{"compound": "Al6As2N3P", "space_group": "Cm", "method": "r2SCAN", "average distance from the P site to its 4 nearest neighbors [Å]": 2.289}
{"compound": "Al7As7InP", "space_group": "Cm", "method": "HSE06", "average distance from the P site to its 4 nearest neighbors [Å]": 2.438}